W-site-doped 2H-WSe2 (P63/mmc) with an atomic ratio Ru/(W + Ru) of 4.17% (6.7×10²⁰ cm⁻³), 3D bulk layered phase, charge-neutral ordered dopants, undoped r2SCAN+rVV10 cell, mm2 dopant site, no spin-orbit
functional: r2SCAN on r2SCAN+rVV10 geometries
remark: not checked against measurements; another form is close in energy, and other methods may prefer it
energy of the conduction valley at 0.25 of the way from K to H relative to the band edge (undoped host): 0.255 eV
change on doping in the energy of the conduction valley at 0.25 of the way from K to H relative to the band edge: 0.036 eV
depth of the valence valley at K below the valence band edge (undoped host): 0.224 eV
change on doping in the depth of the valence valley at K below the valence band edge: -0.033 eV

2H-MoSe2 (P63/mmc) with O on 2.08% of the Se sites (6.7×10²⁰ cm⁻³), bulk layered crystal, periodic array of neutral dopants, at the undoped r2SCAN+rVV10 lattice, no spin-orbit coupling
functional: TASK on r2SCAN+rVV10 geometries
remark: not checked against measurements
energy of the conduction valley at 0.25 of the way from K to H relative to the band edge (undoped host): 0.033 eV
change on doping in the energy of the conduction valley at 0.25 of the way from K to H relative to the band edge: -0.085 eV
depth of the valence valley at K below the valence band edge (undoped host): 0.329 eV
change on doping in the depth of the valence valley at K below the valence band edge: 0.065 eV

2H-WS2 (P63/mmc) with Te on 1% of the S sites (3.7×10²⁰ cm⁻³), bulk layered crystal, periodic array of neutral dopants, at the undoped r2SCAN+rVV10 lattice, no spin-orbit coupling
functional: LAK on r2SCAN+rVV10 geometries
remark: not checked against measurements
energy of the conduction valley at 0.25 of the way from K to H relative to the band edge (undoped host): 0.163 eV
change on doping in the energy of the conduction valley at 0.25 of the way from K to H relative to the band edge: 0.025 eV

2H-MoSe2 (P63/mmc) with Cl on 1% of the Se sites (3.2×10²⁰ cm⁻³), bulk layered crystal, periodic array of neutral dopants, at the undoped r2SCAN+rVV10 lattice, site symmetry 3m, no spin-orbit coupling
functional: LAK on r2SCAN+rVV10 geometries
remark: not checked against measurements; another form is close in energy, and other methods may prefer it; its carriers are neither clearly free nor bound
energy of the conduction valley at 0.25 of the way from K to H relative to the band edge (undoped host): 0.172 eV
change on doping in the energy of the conduction valley at 0.25 of the way from K to H relative to the band edge: 0.038 eV
depth of the valence valley at K below the valence band edge (undoped host): 0.315 eV
change on doping in the depth of the valence valley at K below the valence band edge: -0.005 eV